compound & symmetry & case & functional & remark & result & measured \\
\hline
rock-salt TiN & Fm-3m & +0.75% biaxial strain in the (001) plane & PBEsol & - & density 5.465 g/cm³; mean distance to the nearest neighbour 2.095 Å; shortest distance from Ti to its first shell of neighbours 2.095 Å; longest distance from Ti to its first shell of neighbours 2.118 Å; strain normal to the (001) plane -0.331 % & unstrained TiN (Fm-3m): density = 5.43 g/cm³ (theoretical (fully dense) value) \\
L11 PtCo & - & - & MACE-MPA-0 (machine-learned potential) & - & bulk modulus 237 GPa & - \\
AlAg & P-6m2 & uniaxially strained by +2.4% along [0001], zero transverse strain & SevenNet-0 (machine-learned potential) & - & lowest optical phonon at the zone centre (negative if imaginary) 99.26 cm⁻¹ & - \\
LiInO2 & I41/amd & +2% uniaxial strain along [001] & PBE & - & lowest optical phonon at the zone centre (negative if imaginary) 108.0 cm⁻¹ & - \\
InBN2 & R3m & - & PBEsol & - & energy of formation 0.05 eV/atom & - \\
HfTa3N4 & P-6m2 & on the lattice of HfZr3N4 & PBEsol & - & mean distance to the nearest neighbour 2.255 Å; mean distance from the Ta site to its 6 nearest neighbours 2.262 Å & - \\
zinc(II) oxide & - & - & PBE+D3(BJ) & - & energy relative to the zinc blende structure -14.47 meV/atom & - \\
Sc8O8STe3 & P4/mmm & - & PBEsol & doubtful: the gap is so narrow that the bands may be crossed or inverted & calculated band gap 0.04 eV & - \\
Au5Pd3 & P4mm & - & EAM (force field) & - & elastic constant C44 52.30 GPa & - \\
Nb8As3P5 & Cm & +2% biaxial strain in the (001) plane & PET-OMat-S (machine-learned potential) & - & energy relative to the unstrained cell 11.22 meV/atom; mean in-plane stress, positive in tension 5.156 GPa & - \\
Cd2SSe & P3m1 & -2.4% biaxial strain in the (0001) plane & MACE-MPA-0 (machine-learned potential) & - & volume 27.4 Å³/atom & - \\
CrMgK2F6 & I4/mmm & - & PBE & - & largest spin moment on one atom 3.667 μB & - \\
Ga3AlO6 & R32 & R32 order with 38% unlike pairs & PBEsol & - & volume 9.4 Å³/atom & - \\
tin(IV) selenide & - & nanosheet, +2.4% equibiaxial in-plane strain & r2SCAN & - & lowest optical phonon at the zone centre (negative if imaginary) 110.7 cm⁻¹ & - \\
ScIn3O6 & R3 & - & PBE & - & density 6.245 g/cm³; mean distance to the nearest neighbour 2.124 Å; lattice constant a 5.517 Å; lattice constant c 14.69 Å; mean distance from the Sc site to its 6 nearest neighbours 2.147 Å & - \\
Sn4Pt & Ccce & uniaxially strained by +3% along [001], zero transverse strain & r2SCAN & doubtful: the k-mesh, or the interpolation on it, may be too coarse & energy relative to the unstrained cell 8.477 meV/atom; uniaxial stress, positive in tension 3.692 GPa & - \\
ordered In0.5Sc0.25Al0.25N & Pm & - & PET-OMat-S (machine-learned potential) & - & energy of formation -0.68 eV/atom & - \\
PtCo3Si4 & R3 & - & GFN1-xTB (tight binding) & without LO-TO splitting & top optical phonon 391 cm-1 & - \\
Sc3AlN4 & Pmmm & - & AM05 & - & volume 10.5 Å³/atom & - \\
BiGaInI & P63mc & - & vdW-DF-cx & - & volume 36.8 Å³/atom & - \\
SnGe4C & P3m1 & - & PET-OMat-S (machine-learned potential) & - & energy of formation 0.52 eV/atom & - \\
zinc-blende cadmium(II) oxide & - & - & WC & - & shear modulus (Hill average) 15.83 GPa; Young's modulus (Hill average) 45.29 GPa; elastic constant C11 118.8 GPa; elastic constant C12 104.6 GPa; elastic constant C44 26.86 GPa & - \\
Fe6PtAg & P4/mmm & - & PET-OMat-S (machine-learned potential) & doubtful: it relaxed to a cell whose proportions differ from the given one's by over 8% & energy of formation 0.12 eV/atom & - \\
GeSiN2O & P1 & P1-ordered, unlike-pair fraction 62% & SevenNet-0 (machine-learned potential) & - & energy of formation -1.11 eV/atom & - \\